Computed values

Calculations on a neutral B-on-P antisite (site 1 of 2) in Al1 As2 B2 P1 in #156 (48-atom supercell, referenced to the pure elements) with rSCAN (remark: doubtful: it includes the strain energy of another functional's geometry) yield a defect formation energy of 2.52 eV.
Calculations on the (1 1 0) surface plane of La1 N1 O4 in #141 (t_film = 10.0 Å) with MACE-MPA-0 (machine-learned potential) yield a surface energy per unit area of 0.56 J m-2.
Calculations on a sheet of HfNI in R-3m (1 layer) with PBE+D3(BJ) yield a CBM depth below vacuum of 4.00 eV.
Calculations on the (0001) surface of Ta2MoCo9 in R-3m (12.3 Å film) with r2SCAN yield a theoretical bandgap of 0.00 eV.